First-principles data

Compound  Symmetry  Theory  Theoretical VBM–CBM gap [eV]
tetragonal Zr4CoNi  I422  HSE06  0.00